First-principles data

formula & symmetry & system & theory & remark & result & expt. \\
\hline
GeO$_{6}$Si$_{2}$ & #5 & +1.6% biaxial strain in the (001) plane & r²SCAN & - & calculated minimum direct band gap 5.631 eV & - \\
MoO$_{6}$W & #99 & - & PBEsol & - & unit cell dimension a 5.304 Å; length of lattice vector c 3.963 Å; volumetric mass density 5.596 g/cc; ⟨d$_{NN}$⟩ 1.817 Å; d$_{min}$(O–first shell) 1.717 Å; longest center-to-vertex distance in the O coordination polyhedron 1.900 Å & - \\
N$_{6}$Nb$_{4}$TaZr & #12 & +1% biaxial strain in the (100) plane & PBEsol & - & V/N 10.8 Å³/atom & - \\
L21 Co$_{2}$FeGe & - & - & r²SCAN & - & Fermi-surface average of v$_{F}$ 9.795 10⁵ m/s; largest atomic spin magnetic moment 3.106 μB & - \\
γ-AlH$_{3}$ & - & - & PBEsol & - & min. optical phonon freq. at Γ (imag. as negative) 112.0 1/cm; average ε$_{∞}$ 4.248 & - \\
C$_{2}$N$_{3}$Ti$_{5}$ & #166 & - & PET-MAD-S 1.6 (machine-learned potential) & - & K$_{0}$ 259 GPa & - \\
Ga₃TeSeS & - & nanosheet, strained +0.75% along both in-plane axes & r²SCAN & - & valence band maximum below the vacuum level 5.86 eV & - \\
Ba$_{2}$O$_{6}$TaTi & #123 & - & PBE & - & density of states N(E) averaged over approximately E$_{F}$ ± 0.2 eV 0.244 states/eV per atom; spin polarization P close to the Fermi level 5.05 %; polycrystalline shear modulus in the Voigt-Reuss-Hill approximation 101.9 GPa; Young's modulus (Voigt–Reuss–Hill average) 253.3 GPa; stiffness matrix element C11 320.3 GPa; stiffness matrix element C12 95.79 GPa & - \\
CNZr$_{2}$ & #123 & +3% uniaxial strain along [001], other dimensions held & PBEsol & without LO-TO splitting & ω$_{max}$(Γ) 518 1/cm & - \\
TiNbMoSi6 & P2 & - & LAK & doubtful: it includes the strain energy of another functional's geometry & ΔH$_{f}$ -0.41 eV/atom & - \\
WMoS4 & P-6m2 & +1.2% uniaxial strain along [11-20] & PBE+D3(BJ) & - & calculated minimum direct band gap 1.495 eV & unstrained Mo0.5W0.5S2 (alloy, P63/mmc): smallest direct gap 1.86 eV (300 K, A exciton transition energy, exciton binding not added) \\
GeN$_{2}$Zn & #156 & - & revPBE+D3(BJ) & - & polycrystalline shear modulus in the Voigt-Reuss-Hill approximation 63.60 GPa; Young's modulus (Voigt–Reuss–Hill average) 165.8 GPa; stiffness matrix element C11 236.9 GPa; stiffness matrix element C12 109.5 GPa; stiffness matrix element C13 67.96 GPa; stiffness matrix element C33 300.6 GPa & - \\